LC-ωPBE-D3(BJ)/SMD//B3LYP-D4 predicts that rupture of the silicon–oxygen bond of the low-k organosilicate model compound Si(CH3)(OH)2-OSiH3 by the OH⁻ anion in an aqueous medium (no further explicit waters, etchant at 1 mol/L, associative path) (remark: this method missed its lab check; with so few waters the separated reactants lie too high, so the etchant seems too reactive) has a relative Gibbs energy of the pre-reactive complex (25 °C, separated reactants as zero) of -44.9 kJ mol⁻¹, a Gibbs free energy change at 25 °C from the separated reactants to transition state 1 (Si-O bond-forming step) of 16.3 kJ mol⁻¹, a G(adduct intermediate) − G(separated reactants) at 25 °C of -14.5 kJ mol⁻¹, a ΔG_TS2 relative to the free reactants (Si-O breaking, T = 25 °C) of -3.7 kJ mol⁻¹ and a relative free energy of the product complex (PC) at 25 °C, with the sum of the isolated reactants set to zero of -41.5 kJ mol⁻¹.
LC-ωPBE-D3(BJ)/SMD//B3LYP-D4 gives the Ge–Si bond oxidation reaction between GeH3-SiH3 (cluster representation of SiGe) and the aqueous H2O2/HCl system (3 further explicit waters, etchant at 1 mol/L, its parts already together, one-step oxidation) (remark: this method missed its lab check) a relative Gibbs energy of the pre-reactive complex (25 °C, separated reactants as zero) of 31.5 kJ mol⁻¹, a Gibbs energy of the transition state relative to the separated reactants (Ge-O forms, Si-O forms, Ge-Si breaks, O-O breaks and 2 H transfers, 25 °C) of 152.9 kJ mol⁻¹ and a relative free energy of the product complex (PC) at 25 °C, with the sum of the isolated reactants set to zero of -406.0 kJ mol⁻¹.
ωB97M-V/SMD//B3LYP-D4 predicts that Si-O bond cleavage in Si(OH)3-OH by H3PO4 in aqueous solution (2 further explicit waters, etchant at 1 mol/L, associative path) (remark: this method missed its lab check) has a relative Gibbs energy of the pre-reactive complex (25 °C, separated reactants as zero) of 14.6 kJ mol⁻¹, a Gibbs free energy change at 25 °C from the separated reactants to transition state 1 (Si-O bond-forming step) of 44.0 kJ mol⁻¹, a Gibbs free energy of the first intermediate (adduct) relative to the separated reactants at 25 °C of 41.9 kJ mol⁻¹, a Gibbs free energy of the second transition state (H transfer) relative to the separated reactants at 25 °C of 55.3 kJ mol⁻¹, a Gibbs free energy of the second intermediate (adduct) relative to the separated reactants at 25 °C of 40.0 kJ mol⁻¹ and a ΔG(TS3, Si–O cleavage) vs. separated reactants at 25 °C of 41.2 kJ mol⁻¹.
PBE0-D3(BJ)/SMD//B3LYP-D4 predicts that the Si–O bond-breaking reaction of the OH⁻ anion with the silylated oxide or low-κ film model cluster Si(CH2CH2CF3)(CH3)2-OSiH3 in water (3 further explicit waters, etchant at 1 mol/L, associative path) (remark: this method missed its lab check) has a relative Gibbs energy of the pre-reactive complex (25 °C, separated reactants as zero) of 34.0 kJ mol⁻¹, a Gibbs free energy change at 25 °C from the separated reactants to transition state 1 (Si-O bond-forming step) of 77.8 kJ mol⁻¹, a G(adduct intermediate) − G(separated reactants) at 25 °C of 73.1 kJ mol⁻¹, a ΔG_TS2 relative to the free reactants (Si-O breaking, T = 25 °C) of 77.9 kJ mol⁻¹ and a relative free energy of the product complex (PC) at 25 °C, with the sum of the isolated reactants set to zero of 4.8 kJ mol⁻¹.
ωB97M-V/C-PCM//B3LYP-D4 predicts that the aqueous cleavage of the Si-H bond of SiH(SiH3)(OH)-H (a cluster model of silicon) by F⁻ (3 further explicit waters, etchant at 1 mol/L, associative path) (remark: this method missed its lab check) has a relative Gibbs energy of the pre-reactive complex (25 °C, separated reactants as zero) of 21.4 kJ mol⁻¹, a G(adduct intermediate) − G(separated reactants) at 25 °C of 25.2 kJ mol⁻¹, a ΔG‡ of TS2 measured from the separated reactants at 25 °C (Si–H scission and 2 H transfers) of 75.7 kJ mol⁻¹ and a relative free energy of the product complex (PC) at 25 °C, with the sum of the isolated reactants set to zero of -51.8 kJ mol⁻¹.
LC-ωPBE-D3(BJ)/SMD//B3LYP-D4 gives the aqueous cleavage of the Si-O bond of Si(OH)3-OAs(OH)2 (a cluster model of arsenic-doped oxide) by HF with HCl (3 further explicit waters, etchant at 1 mol/L, its parts already together, associative path) (remark: this method missed its lab check) a relative Gibbs energy of the pre-reactive complex (25 °C, separated reactants as zero) of 11.4 kJ mol⁻¹, a first transition-state free energy with respect to infinitely separated reactants (silicon–fluorine bond formation and hydrogen transfer, 25 °C) of 46.1 kJ mol⁻¹, a Gibbs free energy of the first intermediate (adduct) relative to the separated reactants at 25 °C of 19.2 kJ mol⁻¹, a Gibbs free energy of the second intermediate (adduct) relative to the separated reactants at 25 °C of 37.8 kJ mol⁻¹, a G(INT3, adduct) − G(separated reactants) at 25 °C of 15.5 kJ mol⁻¹ and a ΔG_TS4 relative to the sum of the isolated reactants (Si-O scission, T = 25 °C) of 31.7 kJ mol⁻¹.
ωB97M-V/C-PCM//B3LYP-D4 gives the wet-etch step in which H3PO4 in water breaks the Ga-P bond of the GaP cluster model Ga(OH)2(H2O)-PH2 (6 further explicit waters, etchant at 1 mol/L, a path on which the metal first binds the new group) (remark: this method missed its lab check; includes the metal's uptake of water; the metal may hold too few waters) a relative Gibbs energy of the pre-reactive complex (25 °C, separated reactants as zero) of -23.5 kJ mol⁻¹, a Gibbs free energy change at 25 °C from the separated reactants to transition state 1 (Ga-O bond-forming step) of 2.1 kJ mol⁻¹, a Gibbs free energy of the first intermediate (bond intact, new non-water ligand on the metal) relative to the separated reactants at 25 °C of -42.1 kJ mol⁻¹, a Gibbs free energy of the second transition state (H transfer) relative to the separated reactants at 25 °C of 32.0 kJ mol⁻¹, a free energy of intermediate 2, with the bond unbroken and a new non-aqua ligand on the metal centre, relative to the isolated reactants at 25 °C of -29.5 kJ mol⁻¹ and a relative free energy of the product complex (PC) at 25 °C, with the sum of the isolated reactants set to zero of -42.6 kJ mol⁻¹.
r2SCAN-D4/SMD//B3LYP-D4 predicts that the aqueous cleavage of the Si-H bond of Si(OSiH3)2(SiH3)-H (a cluster model of silicon's native oxide) by HF with H3O⁺ (3 further explicit waters, etchant at 1 mol/L, its parts already together, associative path) (remark: this method missed its lab check) has a relative Gibbs energy of the pre-reactive complex (25 °C, separated reactants as zero) of 39.3 kJ mol⁻¹, a ΔG_TS1 vs. isolated reactants (Si–F bond making plus 2 H transfers, T = 25 °C) of 67.4 kJ mol⁻¹, a G(adduct intermediate) − G(separated reactants) at 25 °C of 63.3 kJ mol⁻¹, a Gibbs free energy of TS2 (Si–H bond cleavage with H transfer) relative to the separated reactants at 25 °C of 67.2 kJ mol⁻¹ and a relative free energy of the product complex (PC) at 25 °C, with the sum of the isolated reactants set to zero of -77.8 kJ mol⁻¹.
ωB97M-V/SMD//B3LYP-D4 predicts that the aqueous cleavage of the Si-H bond of SiH2(CH3)-H (a cluster model of hydrogen-rich SiC or SiCO) by water (3 further explicit waters, in pure water, direct path with no adduct) (remark: this method missed its lab check) has a relative Gibbs energy of the pre-reactive complex (25 °C, separated reactants as zero) of 18.0 kJ mol⁻¹, a Gibbs free energy of activation for Si–O bond formation, Si–H bond cleavage and 4 H transfers at 25 °C relative to the separated reactants of 138.8 kJ mol⁻¹ and a relative free energy of the product complex (PC) at 25 °C, with the sum of the isolated reactants set to zero of -49.4 kJ mol⁻¹.
ωB97M-V/SMD//B3LYP-D4 gives the NH3-aided B-O hydrolysis step in the aqueous etching of borosilicate glass (cluster model B(OH)F-OSi(OH)3) (3 further explicit waters, etchant at 1 mol/L, associative path) (remark: this method missed its lab check) a relative Gibbs energy of the pre-reactive complex (25 °C, separated reactants as zero) of 18.8 kJ mol⁻¹, a Gibbs free energy change at 25 °C from the separated reactants to transition state 1 (B-O bond-forming step) of 23.6 kJ mol⁻¹, a Gibbs free energy of the first intermediate (adduct) relative to the separated reactants at 25 °C of 6.7 kJ mol⁻¹, a Gibbs free energy of the second intermediate (adduct) relative to the separated reactants at 25 °C of -30.3 kJ mol⁻¹, a ΔG(TS3, B–O cleavage) vs. separated reactants at 25 °C of 23.8 kJ mol⁻¹ and a relative free energy of the product complex (PC) at 25 °C, with the sum of the isolated reactants set to zero of 2.1 kJ mol⁻¹.
PBE0-D3(BJ)/SMD//B3LYP-D4 predicts that Si–Si bond rupture in aqueous medium with F⁻ as the etching species (silicon represented by the cluster SiH(SiH3)2–SiH3) (3 further explicit waters, etchant at 1 mol/L, associative path) (remark: this method missed its lab check) has a relative Gibbs energy of the pre-reactive complex (25 °C, separated reactants as zero) of 36.9 kJ mol⁻¹, a Gibbs free energy of the first intermediate (adduct) relative to the separated reactants at 25 °C of 62.9 kJ mol⁻¹, a ΔG(separated reactants → Int2) at 25 °C, with the bond cleaved and a new substituent on the central atom of 116.6 kJ mol⁻¹, a G(TS3) − ΣG(isolated reactants) for Si–O bond making with H transfer at 25 °C of 120.0 kJ mol⁻¹ and a relative free energy of the product complex (PC) at 25 °C, with the sum of the isolated reactants set to zero of 13.7 kJ mol⁻¹.
ωB97M-V/SMD//B3LYP-D4 predicts that the aqueous reaction of water with the In2O3 model cluster In(OH)2(H2O)-OIn(OH)2(H2O) that breaks the In–O bond (3 further explicit waters, in pure water, hydrolysis) (remark: this method missed its lab check; includes the metal's uptake of water; the metal may hold too few waters; forms with a further bridge, which can be much lower, were left out) has a relative Gibbs energy of the pre-reactive complex (25 °C, separated reactants as zero) of -50.9 kJ mol⁻¹, a ΔG(separated reactants → TS) at 25 °C for In–O rupture of -19.2 kJ mol⁻¹ and a relative free energy of the product complex (PC) at 25 °C, with the sum of the isolated reactants set to zero of -23.3 kJ mol⁻¹.
LC-ωPBE-D3(BJ)/SMD//B3LYP-D4 predicts that the aqueous cleavage of the Ge-Ge bond of Ge(GeH3)2(OH)-GeH3 (a cluster model of germanium) by F⁻ with NH4⁺ (3 further explicit waters, etchant at 1 mol/L, its parts already together, direct path with no adduct) (remark: this method missed its lab check) has a relative Gibbs energy of the pre-reactive complex (25 °C, separated reactants as zero) of 24.4 kJ mol⁻¹, a G(intermediate) − G(separated reactants) at 25 °C (bond broken, new group on the center) of 131.5 kJ mol⁻¹, a Gibbs free energy of the second transition state (H transfer) relative to the separated reactants at 25 °C of 142.2 kJ mol⁻¹ and a relative free energy of the product complex (PC) at 25 °C, with the sum of the isolated reactants set to zero of 40.9 kJ mol⁻¹.
ωB97M-V/C-PCM//B3LYP-D4 predicts that the aqueous cleavage of the Si-N bond of Si(NH2)3-NH2 (a cluster model of silicon nitride) by water (6 further explicit waters, in pure water, associative path) (remark: this method missed its lab check) has a relative Gibbs energy of the pre-reactive complex (25 °C, separated reactants as zero) of 25.0 kJ mol⁻¹, a Gibbs free energy change at 25 °C from the separated reactants to transition state 1 (Si-O bond-forming step) of 86.9 kJ mol⁻¹, a Gibbs free energy of the first intermediate (adduct) relative to the separated reactants at 25 °C of 4.9 kJ mol⁻¹, a Gibbs free energy of the second intermediate (adduct) relative to the separated reactants at 25 °C of 0.0 kJ mol⁻¹, a ΔG_TS2 relative to the free reactants (Si-N breaking, T = 25 °C) of 0.7 kJ mol⁻¹ and a relative free energy of the product complex (PC) at 25 °C, with the sum of the isolated reactants set to zero of -57.8 kJ mol⁻¹.
PBE0-D3(BJ)/SMD//B3LYP-D4 predicts that the Ge-Ge bond scission of the native-oxide-covered Ge model cluster Ge(OGeH3)(GeH3)2-GeH3 by OH⁻ in water (3 further explicit waters, etchant at 1 mol/L, direct path with no adduct) (remark: this method missed its lab check) has a relative Gibbs energy of the pre-reactive complex (25 °C, separated reactants as zero) of 30.7 kJ mol⁻¹, a Gibbs free energy of the second transition state (H transfer) relative to the separated reactants at 25 °C of 86.4 kJ mol⁻¹ and a relative free energy of the product complex (PC) at 25 °C, with the sum of the isolated reactants set to zero of 30.3 kJ mol⁻¹.
LC-ωPBE-D3(BJ)/SMD//B3LYP-D4 predicts that H3O⁺-assisted cleavage of the Ga–N bond by HF in water for the Ga(OH)F(H2O)-NHGa(OH)2(H2O) cluster model of GaN (3 further explicit waters, etchant at 1 mol/L, its parts already together, a path on which the metal first binds the new group) (remark: this method missed its lab check; includes the metal's uptake of water; the metal may hold too few waters; forms with a further bridge, which can be much lower, were left out) has a relative Gibbs energy of the pre-reactive complex (25 °C, separated reactants as zero) of -32.4 kJ mol⁻¹, a free energy at 25 °C of the intermediate with the bond unbroken and a new non-aqua ligand on the metal centre, relative to the isolated reactants of -47.7 kJ mol⁻¹, a relative Gibbs energy of TS2 (Ga-N cleavage and H transfer, 25 °C, separated reactants = 0) of 31.7 kJ mol⁻¹ and a relative free energy of the product complex (PC) at 25 °C, with the sum of the isolated reactants set to zero of -78.0 kJ mol⁻¹.
ωB97M-V/SMD//B3LYP-D4 predicts that Si-O hydrolysis of SiF3-OAl(OH)2(H2O)(aq) by H2O (Al silicate cluster) (3 further explicit waters, in pure water, associative path) (remark: this method missed its lab check; includes the metal's uptake of water; the metal may hold too few waters; forms with a further bridge, which can be much lower, were left out) has a relative Gibbs energy of the pre-reactive complex (25 °C, separated reactants as zero) of -14.9 kJ mol⁻¹, a first transition-state free energy with respect to infinitely separated reactants (silicon–oxygen bond formation and hydrogen transfer, 25 °C) of 14.4 kJ mol⁻¹, a Gibbs free energy of the first intermediate (adduct) relative to the separated reactants at 25 °C of -13.4 kJ mol⁻¹, a Gibbs free energy of the second transition state (H transfer) relative to the separated reactants at 25 °C of 14.8 kJ mol⁻¹, a Gibbs free energy of the second intermediate (adduct) relative to the separated reactants at 25 °C of 7.2 kJ mol⁻¹ and a ΔG(TS3, Si–O cleavage) vs. separated reactants at 25 °C of 26.7 kJ mol⁻¹.
ωB97M-V/C-PCM//B3LYP-D4 predicts that H3O⁺-assisted hydrolysis of Si(OH)3–CH3 (a cluster mimicking low-k organosilica) at the Si–C bond in water (6 further explicit waters, etchant at 1 mol/L, dissociative path) (remark: this method missed its lab check; probably too high, as the hydronium must stay beside the bond) has a relative Gibbs energy of the pre-reactive complex (25 °C, separated reactants as zero) of 23.1 kJ mol⁻¹, a Gibbs energy of the first transition state relative to the separated reactants (Si-C breaks and H transfer, 25 °C) of 173.9 kJ/mol, a Gibbs energy of the first intermediate relative to the separated reactants (with the bond broken and nothing in its place, 25 °C) of 137.7 kJ/mol, a Gibbs free energy of the second transition state (H transfer) relative to the separated reactants at 25 °C of 145.7 kJ mol⁻¹, a ΔG(INT2) vs. separated reactants (bond broken, site left vacant, 25 °C) of 126.8 kJ mol⁻¹ and a relative free energy of the product complex (PC) at 25 °C, with the sum of the isolated reactants set to zero of -61.5 kJ mol⁻¹.
LC-ωPBE-D3(BJ)/SMD//B3LYP-D4 gives the aqueous cleavage of the Si-Si bond of Si(OH)3-SiH2CH3 (a cluster model of carbon-doped silicon) by HF (3 further explicit waters, etchant at 1 mol/L, associative path) (remark: this method missed its lab check) a relative Gibbs energy of the pre-reactive complex (25 °C, separated reactants as zero) of 20.0 kJ mol⁻¹, a Gibbs free energy change at 25 °C from the separated reactants to transition state 1 (Si-F bond-forming step) of 60.2 kJ mol⁻¹, a G(adduct intermediate) − G(separated reactants) at 25 °C of 56.7 kJ mol⁻¹, a ΔG(TS2) vs. separated reactants (Si–Si cleavage, 3 H transfers, 25 °C) of 121.5 kJ mol⁻¹ and a relative free energy of the product complex (PC) at 25 °C, with the sum of the isolated reactants set to zero of -104.5 kJ mol⁻¹.
DLPNO-CCSD(T)/CBS//B3LYP-D4 plus ωB97M-V/SMD solvation gives the cleavage of the Si–Si bond in the Si cluster model SiH2(SiH3)-SiH3 by aqueous OH⁻ (4 further explicit waters, etchant at 1 mol/L, associative path) (remark: this method missed its lab check) a relative Gibbs energy of the pre-reactive complex (25 °C, separated reactants as zero) of 30.1 kJ mol⁻¹, a Gibbs free energy change at 25 °C from the separated reactants to transition state 1 (Si-O bond-forming step) of 53.1 kJ mol⁻¹, a Gibbs free energy of the first intermediate (adduct) relative to the separated reactants at 25 °C of 40.2 kJ mol⁻¹, a free energy of the Si–Si cleavage transition state TS2 at 25 °C relative to the reactants at infinite separation of 58.8 kJ mol⁻¹, a ΔG(separated reactants → Int2) at 25 °C, with the bond cleaved and a new substituent on the central atom of 43.9 kJ mol⁻¹ and a free energy of the H-transfer transition state TS3 relative to the isolated reactants at 25 °C of 49.0 kJ mol⁻¹.
ωB97M-V/C-PCM//B3LYP-D4 gives the aqueous reaction Zn(OH)(H2O)2-OGa(OH)2(H2O) + HF (Zn-O scission, cluster model of In, Ga, Zn or Sn oxide, e.g. IGZO, ITO) (3 further explicit waters, etchant at 1 mol/L, a path on which the metal first binds the new group) (remark: this method missed its lab check; includes the metal's uptake of water; the metal may hold too few waters; forms with a further bridge, which can be much lower, were left out) a relative Gibbs energy of the pre-reactive complex (25 °C, separated reactants as zero) of -52.1 kJ mol⁻¹, a Gibbs free energy change at 25 °C from the separated reactants to transition state 1 (Zn-F bond-forming step) of -26.9 kJ mol⁻¹, a free energy at 25 °C of the intermediate with the bond unbroken and a new non-aqua ligand on the metal centre, relative to the isolated reactants of -47.9 kJ mol⁻¹ and a relative free energy of the product complex (PC) at 25 °C, with the sum of the isolated reactants set to zero of -40.6 kJ mol⁻¹.
PBE0-D3(BJ)/SMD//B3LYP-D4 predicts that the breaking of the Si-N bond of Si(SiH3)2(NH2)-NHSiH3 by HF2⁻ in water (silicon-rich nitride cluster model) (3 further explicit waters, etchant at 1 mol/L, associative path) (remark: this method missed its lab check) has a relative Gibbs energy of the pre-reactive complex (25 °C, separated reactants as zero) of 23.6 kJ mol⁻¹, a Gibbs free energy of the first intermediate (adduct) relative to the separated reactants at 25 °C of -15.5 kJ mol⁻¹, a Gibbs free energy of TS2 (Si–F bond formation) relative to the separated reactants at 25 °C of 42.7 kJ mol⁻¹, a Gibbs free energy of the second intermediate (adduct) relative to the separated reactants at 25 °C of 8.8 kJ mol⁻¹, a G(INT3, adduct) − G(separated reactants) at 25 °C of 16.7 kJ mol⁻¹ and a ΔG(isolated reactants → H-transfer TS4) at 25 °C of 31.3 kJ mol⁻¹.
LC-ωPBE-D3(BJ)/SMD//B3LYP-D4 gives the aqueous oxidation of the Si-Si bond of Si(SiH3)(OH)2-SiH3 (a cluster model of silicon) by H2O2 (2 further explicit waters, etchant at 1 mol/L, multistep oxidation) (remark: this method missed its lab check) a relative Gibbs energy of the pre-reactive complex (25 °C, separated reactants as zero) of 19.1 kJ mol⁻¹, a Gibbs free energy of the first intermediate (adduct) relative to the separated reactants at 25 °C of 84.5 kJ mol⁻¹, a Gibbs free energy of the second intermediate (adduct) relative to the separated reactants at 25 °C of 43.6 kJ mol⁻¹, a relative free energy of the third TS with respect to the separated reactants, Si-O forms, Si-Si breaks, O-O breaks and H transfers, 25 °C of 101.2 kJ mol⁻¹ and a relative free energy of the product complex (PC) at 25 °C, with the sum of the isolated reactants set to zero of -521.7 kJ mol⁻¹.
PBE0-D3(BJ)/SMD//B3LYP-D4 gives the aqueous cleavage of the Si-N bond of Si(OH)3-NHSiH3 (a cluster model of silicon nitride) by OH⁻ (2 further explicit waters, etchant at 1 mol/L, associative path) (remark: this method missed its lab check) a relative Gibbs energy of the pre-reactive complex (25 °C, separated reactants as zero) of -21.7 kJ mol⁻¹, a Gibbs free energy change at 25 °C from the separated reactants to transition state 1 (Si-O bond-forming step) of 34.6 kJ mol⁻¹, a Gibbs free energy of the first intermediate (adduct) relative to the separated reactants at 25 °C of 7.7 kJ mol⁻¹, a Gibbs free energy of the second transition state (H transfer) relative to the separated reactants at 25 °C of 32.5 kJ mol⁻¹, a Gibbs free energy of the second intermediate (adduct) relative to the separated reactants at 25 °C of 33.9 kJ mol⁻¹ and a relative free energy of the product complex (PC) at 25 °C, with the sum of the isolated reactants set to zero of -45.5 kJ mol⁻¹.